Computed values

Formula & Space group & System & Method & Result \\
\hline
Ge7S3SeTe3 & P1 & neutral S interstitial, 70-atom cell & SG4 & theoretical HOMO-LUMO gap 0.000 eV \\
BiMoTi4 & C2/m, #12 & - & PBEsol & D(E) averaged from about 0.2 eV below to about 0.2 eV above EF 0.697 states/eV per atom \\
chalcopyrite zinc silicon phosphide & I-42d, #122 & substitutional Bi on the Si site (Bi_Si), 1 of 8 replaced & SevenNet-0 (machine-learned potential) & substitution energy E_sub 1.78 eV \\
SnAuScS2Se & Cmcm, #63 & - & PBEsol & formation energy -0.93 eV atom⁻¹ \\